We ran hybrid DFT (HSE06) on Pt at a substitutional site complexed with Zn at a substitutional site in diamond cubic Si (charge -1, spin 1/2, about Cs symmetry, nucleus: Si with 1 Pt at 2.32 Å and 3 Si at 2.35 to 2.39 Å, 2.32 Å from the atom with the most spin, mean of 2 alike) (remark: sensitive to the k-mesh; rough, as it's sensitive to the k-mesh; the isotropic part lacks core polarization) and found that its smallest-magnitude principal value of the ²⁹Si hyperfine tensor is -17.8 MHz, its middle principal silicon-29 HFC value by magnitude is -19.4 MHz and its ²⁹Si HF tensor principal value Aii (largest in magnitude) is -34.8 MHz.